formula  symmetry  case  functional  remark  result
ordered Ag2S0.5Se0.5  P4mm, No. 99  silver-site mercury (Hg_Ag), 1 out of 16  OFR2  -  net spin magnetisation per cell 0.926 Bohr magnetons; largest atomic spin magnetic moment 0.162 Bohr magnetons
Ru5Co  P-3m1, No. 164  cobalt-site nickel (Ni_Co), x_Ni = 16.7%  hybrid DFT (HSE06)  doubtful  net spin magnetisation per cell 12.4 Bohr magnetons
InGaAl3As5  Cm  neutral As vacancy (site 4 of 5), 30-atom cell  DFT (PBEsol)  doubtful  net spin magnetisation per cell 0.333 Bohr magnetons; largest atomic spin magnetic moment 0.032 Bohr magnetons
Ni3V2O8  Cmce, No. 64  vanadium-site zinc (Zn_V), 1 out of 4  vdW-DF-cx  -  net spin magnetisation per cell 9.014 Bohr magnetons; largest atomic spin magnetic moment 1.407 Bohr magnetons
palmierite-type Ba3V2O8  -  vanadium-site lutetium (Lu_V), 1 out of 4  EV93  doubtful: the moment doesn't fit the electron count, so bands are partly filled on this k-mesh  net spin magnetisation per cell 0.897 Bohr magnetons; largest atomic spin magnetic moment 0.563 Bohr magnetons
KH8N3  C2221, No. 20  neutral missing potassium atom (V_K), supercell of 48 atoms  r2SCAN+D3(BJ)  -  net spin magnetisation per cell 1 Bohr magnetons; largest atomic spin magnetic moment 0.096 Bohr magnetons
Ba2OFAt  C2/m, No. 12  barium-site potassium (K_Ba) (5-fold site), 1 out of 12  DFT (PBEsol)  -  net spin magnetisation per cell 0.999 Bohr magnetons; largest atomic spin magnetic moment 0.279 Bohr magnetons
Cs2VBr6  Fm-3m  In substituting for V, 1 in 4  r2SCAN+rVV10  -  net spin magnetisation per cell 2 Bohr magnetons; largest atomic spin magnetic moment 0.884 Bohr magnetons
D019 MoCo3  P63/mmc  -  DFT (r2SCAN)  -  net spin magnetisation per cell 11.66 Bohr magnetons; largest atomic spin magnetic moment 0.825 Bohr magnetons
LaCrF6  Fm-3m, No. 225  neutral copper interstitial (Cu_i), supercell of 32 atoms  DFT-LDA  -  net spin magnetisation per cell 13 Bohr magnetons; largest atomic spin magnetic moment 2.941 Bohr magnetons
Eu2OI2  Ibam  S substituting for O, 1 in 6  DFT (PBEsol)  -  net spin magnetisation per cell 84 Bohr magnetons; largest atomic spin magnetic moment 6.690 Bohr magnetons
Ga3AlAs2Sb2  P1, No. 1  neutral gallium-on-arsenic antisite defect (Ga_As) (next to 1 Al and 3 Ga), supercell of 32 atoms  HSE12s  doubtful: a hybrid seldom loses a moment, so this one has probably kept a false state from its start  net spin magnetisation per cell 0.000 Bohr magnetons; largest atomic spin magnetic moment 0.000 Bohr magnetons
Ag4HgGe2S7  Cc, No. 9  silver-site manganese (Mn_Ag) (site 2 of 4), 1 out of 8  r2SCAN+rVV10  doubtful: the moment doesn't fit the electron count, so bands are partly filled on this k-mesh  net spin magnetisation per cell 4.111 Bohr magnetons; largest atomic spin magnetic moment 4.195 Bohr magnetons
Mg2Zn3S4Se  Imm2  neutral Zn vacancy (site 1 of 3), 30-atom cell  r2SCAN+D4  -  net spin magnetisation per cell 2 Bohr magnetons; largest atomic spin magnetic moment 0.313 Bohr magnetons
AuCu3-type UAl3  -  aluminum-site silicon (Si_Al), 1 out of 24  hybrid DFT (HSE06)  not the ground state; doubtful  net spin magnetisation per cell 23.61 Bohr magnetons
SiO2  C2/c, No. 15  silicon-site vanadium (site 1 of 2), x_V = 4.17%  DFT (r2SCAN)  -  net spin magnetisation per cell 1 Bohr magnetons; largest atomic spin magnetic moment 0.789 Bohr magnetons
Sr2ZnO2I2  C2/m  Al substituting for Zn, 1 in 6  DFT (r2SCAN)  -  net spin magnetisation per cell 1 Bohr magnetons; largest atomic spin magnetic moment 0.068 Bohr magnetons
Ta2AlC MAX phase  P63/mmc, No. 194  aluminum-site chromium (Cr_Al), 1 out of 8  HSE12s  doubtful  net spin magnetisation per cell 3.815 Bohr magnetons
Ti3Si4C7  R3m, No. 160  silicon-site aluminum (Al_Si) (site 4 of 4), x_Al = 25%  rev-vdW-DF2  doubtful  net spin magnetisation per cell 0.001 Bohr magnetons; largest atomic spin magnetic moment 0.000 Bohr magnetons
Lu2GeSiO7  Cm, No. 8  silicon-site gallium (Ga_Si), 1 out of 4  DFT (PBEsol)  -  net spin magnetisation per cell 1 Bohr magnetons; largest atomic spin magnetic moment 0.130 Bohr magnetons
HfZr2S4Se2  P-3m1, No. 164  selenium-site bromine (Br_Se), 1 out of 8  DFT-LDA  doubtful  net spin magnetisation per cell 0.001 Bohr magnetons; largest atomic spin magnetic moment 0.000 Bohr magnetons
Zn3Ta2O8  C2/c  H substituting for O (site 3 of 4), 1 in 16  r2SCAN+rVV10  -  net spin magnetisation per cell 1 Bohr magnetons; largest atomic spin magnetic moment 0.204 Bohr magnetons
Cs2MnCl4  C2/m, No. 12  manganese-site gold (Au_Mn), 1 out of 4  SOGGA  -  net spin magnetisation per cell 4.001 Bohr magnetons; largest atomic spin magnetic moment 4.379 Bohr magnetons
Ba3CaRu2O9  P63/mmc  Bi substituting for Ru, 1 in 4  Hartree-Fock  not the ground state  net spin magnetisation per cell 9 Bohr magnetons; largest atomic spin magnetic moment 2.259 Bohr magnetons
r-BN  -  neutral interstitial boron (B_i), supercell of 50 atoms  DFT (r2SCAN)  -  net spin magnetisation per cell 1 Bohr magnetons; largest atomic spin magnetic moment 0.159 Bohr magnetons
SnZnSSe  -  Br substituting for Se in a sheet, 11.1% Br  r2SCAN+rVV10  doubtful  net spin magnetisation per cell 0.500 Bohr magnetons; largest atomic spin magnetic moment 0.033 Bohr magnetons
spinel GeCu2O4  -  copper-site selenium (Se_Cu), 1 out of 8  r2SCAN+rVV10  not the ground state  net spin magnetisation per cell 7 Bohr magnetons; largest atomic spin magnetic moment 0.695 Bohr magnetons
Magnéli phase Ti6O11  -  oxygen-site phosphorus (P_O) (site 1 of 11), 1 out of 22  HISS  -  net spin magnetisation per cell 3 Bohr magnetons; largest atomic spin magnetic moment 0.696 Bohr magnetons
Zn3SbI3  Pm, No. 6  neutral zinc-on-antimony antisite defect (Zn_Sb), supercell of 28 atoms  DFT-LDA  doubtful  net spin magnetisation per cell 0.000 Bohr magnetons; largest atomic spin magnetic moment 0.000 Bohr magnetons
Ca3UO6  R-3, No. 148  neutral hydrogen interstitial (H_i), supercell of 40 atoms  PBEsol+SOC  doubtful: the moment doesn't fit the electron count, so bands are partly filled on this k-mesh  net spin magnetisation per cell 0.766 Bohr magnetons; largest atomic spin magnetic moment 0.383 Bohr magnetons; magnitude of the largest atomic orbital magnetic moment 0.286 Bohr magnetons
CaMgGe  P31m, No. 157  neutral missing germanium atom (V_Ge) (next to 3 Ca and 6 Mg), supercell of 27 atoms  DFT-LDA  doubtful  net spin magnetisation per cell 0.001 Bohr magnetons
Ge3N4  P31c  Nb substituting for Ge (site 2 of 2), 1 in 12  TASK  -  net spin magnetisation per cell 1 Bohr magnetons; largest atomic spin magnetic moment 0.763 Bohr magnetons